Calculated properties

DFT-r2SCAN run on Ba2 Ir1 Pd1 Sr6 [Fm-3m, cubic] finished: theoretical density = 4.02 g/cm^3
DFT-r2SCAN run on Ga2 Sn1 [I4/mmm, tetragonal] (remark: elastically unstable) finished: theoretical density = 6.75 g/cm^3
DFT-r2SCAN run on Ca1 La2 O4 [Pnma, orthorhombic] finished: theoretical density = 5.71 g/cm^3
DFT-r2SCAN run on Ga1 La1 Ni2 Sb1 [P4/nmm, tetragonal] finished: theoretical density = 7.95 g/cm^3